Compound	Case	Functional	Remark	Energy of the final state relative to the neutral passivated site alone and H2 in the gas [eV]
near-interface trivalent silicon (two Si back bonds, one O back bond), HfO2 on Si(001)	0.6 Å into the Si from interface 2, the lower (001) face of Si against HfO2, total charge 0, reaction: Si-H + H′2 → Si-H′ + HH′	hybrid DFT (HSE06)	one path at one site in one model; the products have a lower arrangement; this method missed its lab check	0.82